Calculated properties

With DFT-PBEsol, we obtain for Zr2Ti3N5 (C2/m) a density of electronic states g(E) within roughly 0.2 eV on either side of the Fermi level of 0.399 states/eV per atom. With DFT-PBE, we obtain for TaSi7C8 (R3m) an atomic volume of 11.0 A^3/atom. With DFT-PBEsol, we obtain for BaPtSi (P213) a formation energy of -0.95 eV per atom. Calculations on WPdGe (P-62m) with MACE-MPA-0 (machine-learned potential) yield a formation energy of 0.06 eV per atom. With HSE06@PBE, we obtain for cubic CsPbF3 (Pm-3m) (at 2 GPa) a calculated minimum direct band gap of 3.725 eV. Calculations on GeSb2Se4 (I-4m2) (at p = 3 GPa) with DFT-PBE yield a calculated VBM–CBM gap of 0.00 eV. Calculations on InBi (P4/nmm) with optB88-vdW (remark: doubtful: the k-mesh, or the interpolation on it, may be too coarse) yield a mean Fermi speed of 6.191 10⁵ m/s. Calculations on MgZnCu (Imma) (+2.4% uniaxial strain along [100]) with DFT-PBE (remark: doubtful) yield a strain energy per atom of 3.671 meV per atom. With DFT-PBE, we obtain for Sr2MnCoO6 (P4/mmm) (biaxial ε∥ = -1.5%, (110) plane) a calculated VBM–CBM gap of 0.00 eV. Calculations on MgMnSn2H6 (Amm2) with DFT-PBEsol (remark: doubtful: it includes the strain energy of another functional's geometry) yield a formation energy of 0.26 eV per atom. With DFT-PBEsol, we obtain for As2FeAlO6 (C2/m) (remark: doubtful) a net magnetic moment μ of 0.24 μ_B/atom. Calculations on Ag4ClI3 (P3m1) with PBE+D3(BJ) yield an incompressibility of 20 GPa. Calculations on Sc2InB2N5 (R-3m) with LAK yield a hole conductivity effective mass (directional harmonic mean) of 0.689 m_0. With r2SCAN+rVV10, we obtain for ScSbSe2Te (R3m) (+2.25% strain applied along the [1-100] axis) an atomic volume of 27.6 A^3/atom. With PET-OMat-S (machine-learned potential), we obtain for Cr3SiO8 (Pmmm) (+1.6% uniaxial strain along [001]) an atomic volume of 9.6 A^3/atom. With r2SCAN+D3(BJ), we obtain for ordered InSe0.75S0.25 (P3m1) an effective mass of electrons of 0.14 m_0. With vdW-DF-C09, we obtain for LiH2N (Pccn) a formation energy of -0.66 eV per atom. As measured, LiH2N (tetragonal, I-4) has a formation enthalpy of -180 kJ/mol. Calculations on Th2In (I4/mcm) with DFT-PBEsol yield a lowest Γ-point phonon frequency excluding acoustic modes (imaginary reported as negative) of 61.47 cm⁻¹. Calculations on ordered Ge0.75Si0.25O2 (C2/m) with DFT-r2SCAN yield a lattice constant a of 8.695 Å, a lattice parameter b of 5.656 Å, a c-axis length of 4.363 Å, a calculated density of 5.788 g/cm^3, a mean distance to the closest neighbouring atom of 1.823 Å and a conventional unit-cell parameter β of 90.18 deg. With DFT-PBEsol, we obtain for Hf2CoCu (P4/mmm) a density of electronic states g(E) within roughly 0.2 eV on either side of the Fermi level of 0.823 states/eV per atom and a mean Fermi speed of 3.892 10⁵ m/s. With DFT (LDA), we obtain for RbGaO2 (Fd-3m) (biaxial ε∥ = +1%, (001) plane) (remark: doubtful) a hole conductivity effective mass (directional harmonic mean) of 1.972 m_0. With DFT-PBEsol, we obtain for CaFe2TiO6 (R3) a calculated density of 4.595 g/cm^3, a mean distance to the closest neighbouring atom of 1.954 Å, a lattice constant a of 5.177 Å, a c-axis length of 13.81 Å and an average of the 9 shortest interatomic distances from the Ca site of 2.589 Å. Calculations on In4Al4As3Sb5 (Pmm2) with PET-OMat-S (machine-learned potential) (remark: without LO-TO splitting) yield a highest Γ-point phonon frequency of 319 cm⁻¹. With rigid-ion Morse (force field), we obtain for TiGeO4 (Cmmm) (biaxial ε∥ = +1.6%, (001) plane) a strain energy per atom of 6.812 meV per atom and a half-trace of the in-plane stress tensor (compression negative) of 6.623 GPa.